DFT results

* bare TiN(100), reaction WCl5 → WCl4* + Cl* at a full inhibitor layer of butanethiol (bound by BuSH → C4H9S* + ½ H2; 5.6 per nm²), 1.78 nm² cell: rev-vdW-DF2//r2SCAN+rVV10 (remark: not checked against measurements; from a constrained structure, not a true saddle; the inhibitors move aside, over an unknown barrier; the reference layer relaxed to a lower form; the top may be a constrained point on the way into the layer) transition-state energy (relative to the separated reactants) 2.20 eV, shift of the transition-state energy by the inhibitor (inhibited less uninhibited surface, each at its best site) 6.45 eV
* CH3CHO adsorbed on Si-terminated IrSi(011) (axes b < a < c): detailed balance with unit sticking on r2SCAN+rVV10//rev-vdW-DF2 (remark: the same calculation in rev-vdW-DF2 missed its lab check on binding energies) log10 of the desorption rate constant in s⁻¹ (200 °C) -2.0, log10 of the desorption rate constant in s⁻¹ (300 °C) 1.5, log10 of the desorption rate constant in s⁻¹ (400 °C) 3.9
* amorphous InGaZnO4 (cooled at 3 K/ps), O atom (bonded to 1 In and 3 Ga; to 3 Ga without the defect; 2.63 Å from the defect) at an O vacancy (charge +2; the missing O was bonded to 2 In and 2 Ga; nearest metals Ga at 2.0 Å, Ga at 2.3 Å, In at 2.5 Å, In at 2.5 Å and Ga at 3.0 Å): HSE06 on r2SCAN geometries (remark: such values missed their lab check; a learned potential made the glass) quadrupole coupling C_Q of ¹⁷O 1.90 MHz
* 3-atom Rh cluster on θ-TaN(0001) with a full layer of NH in the sites of the next N, lowest form found, unreacted with the surface: r2SCAN+rVV10 (remark: this method missed its lab check; rests on an intact structure that is metastable against reacting with the surface; the program warned about an electronic state; the slab's magnetism may be an artefact; an idealized termination) binding energy per atom against isolated adatoms (positive if bound) 0.84 eV, energy to detach one atom as an isolated adatom 1.81 eV, energy per atom relative to the bulk metal 3.13 eV, binding energy per atom against free atoms (positive if bound) 2.66 eV
* α-cristobalite SiO2(101) with 4.9 Si-CH3 per nm², recoil ejection of CH3 from the surface, kick along the outward normal to the group CH3 as a whole, which has 1 C-Si bond to the surface and whose C lies 0.70 Å below the highest atom, 1.63 nm² cell at 0 K: PBEsol on r2SCAN geometries (remark: not checked against measurements) frozen-atom removal energy (to take neutral CH3 far away with every atom frozen) 4.81 eV
* monoclinic ZrO2 (P21/c), pair made of Ge substituting for Zr and N substituting for O, charge +3, at a 3-fold site of O, C1 symmetry, atom: the defect's N, with 2 O, 1 Ge and 1 Zr as neighbours: r2SCAN single-atom (Einstein) wavenumber (stiffest axis, with all other atoms held) 827 cm-1, single-atom (Einstein) wavenumber (middle axis, with all other atoms held) 654 cm-1, single-atom (Einstein) wavenumber (softest axis, with all other atoms held) 578 cm-1
* second transition state in the aqueous cleavage of the Ge-N bond of Ge(OH)3-NHGe(OH)3 (a cluster model of the oxidised surface of a nitride of Ge) by water, 3 further explicit waters, in pure water, associative path; at this point: 2 H transfers: B3LYP-D4/C-PCM Ge-N distance (bond to the leaving group) 1.975 Å, magnitude of the imaginary frequency 729 cm-1
* Ru(0001), with a full layer of H in fcc hollows, N atom (in C6H19N2Si, which has no bond to the surface; bonded to 2 C and Si) of reacted SiMe2(NMe2)2 (turned into C6H19N2Si (with H from the slab, with no bond to the surface)), coverage 0.99 per nm²: r2SCAN on r2SCAN+rVV10 geometries (remark: other products may be lower; the hole is probably overscreened in this small cell; a charge-transfer final state, so the main line may lie higher) Bader charge of N (with the core hole, counting its charge) -1.35 e, adsorbate's gain of Bader electrons with the core hole (which overstates the charge transfer) 0.49